r2SCAN run on samarium beryllium silicide SmBe2Si2 [I4/mmm], (112)-oriented surface finished: surface energy = 0.8 J/m2
r2SCAN run on (021)-oriented Sn9Sb6OSe2 surface [Cm] finished: surface energy = 0.3 J/m2
r2SCAN run on (311)-oriented MoScBaKO6 surface [F-43m] (remark: may be polar) finished: surface energy = 1.2 J/m2
r2SCAN+rVV10 run on lithium zinc indium sulfide LiZn3InS5 [P1], (01-2)-oriented surface finished: surface energy = 0.7 J/m2
r2SCAN+rVV10 run on Al7As5S3 [Pmc21], (010) surface finished: surface energy = 0.7 J/m2
r2SCAN+rVV10 run on iridium platinum germanide Ir3Pt7Ge2 [P3m1], (10-11)-oriented surface finished: surface energy = 1.9 J/m2
r2SCAN+rVV10 run on Sr2ZnGe2OSe6 [P-421m], (201) surface finished: surface energy = 0.6 J/m2
r2SCAN+rVV10 run on (111)-oriented ZrOSe surface [P2_13] finished: surface energy = 0.9 J/m2
r2SCAN run on copper gold silicide Cu11Au7Si2 [C2], (20-1)-oriented surface finished: surface energy = 1.2 J/m2
r2SCAN run on SmNi3Ge3 [I4/mmm], (001) surface, no spin finished: surface energy = 1.2 J/m2
r2SCAN run on zinc gallium sulfide Zn2Ga2S5 [P1], (112)-oriented surface finished: surface energy = 0.6 J/m2
r2SCAN+U run on NiAl2TiO6 [R3], (10-14) surface (remark: may be polar) finished: surface energy = 2.5 J/m2
r2SCAN run on cobalt nickel aluminum silicide CoNi2Al3Si4 [I4/mmm], (110)-oriented surface, spin-restricted finished: surface energy = 1.5 J/m2
r2SCAN run on gallium tin iridium oxide Ga23Sn6IrO48 [P1], (10-2)-oriented surface finished: surface energy = 0.9 J/m2
r2SCAN run on strontium lanthanum nitride SrLaN3 [Cmcm], (201)-oriented surface finished: surface energy = 0.5 J/m2
r2SCAN+rVV10 run on (100)-oriented LiHTeO4 surface [Pc] finished: surface energy = 0.6 J/m2